Calculated properties

[DFT (r2SCAN)] CdAlSbSe [R3m], (0001) in-plane biaxial strain of -1.2%: lattice constant a = 4.301 Å, lattice constant c = 21.41 Å, density = 4.940 g/cm³, mean distance to the nearest neighbour = 2.545 Å, shortest distance from Se to its first shell of neighbours = 2.424 Å, longest distance from Se to its first shell of neighbours = 2.695 Å
[MACE-MPA-0 (machine-learned potential)] Y₃Pt₂CuAl₃ [P6̄2m]: elastic constant C44 = 64.24 GPa, Poisson's ratio (Hill average) = 0.306, longitudinal speed of sound in a polycrystal = 4.482 km/s, transverse speed of sound in a polycrystal = 2.370 km/s, elastic Debye temperature = 290.9 K
[DFT (LDA)] Ca₂Ir [Fm3̄m]: volume = 24.9 Å³/atom
[DFT-PBEsol] TiNb₃Si₈ [Cm]: energy of formation = -0.54 eV/atom